Calculated properties

Formula  Symmetry  Functional  Wavenumber of the softest optical phonon [1/cm]  top of the phonon spectrum at Γ with the LO–TO correction applied [1/cm]
K2NiTe  Cmcm  r²SCAN+rVV10  -63  252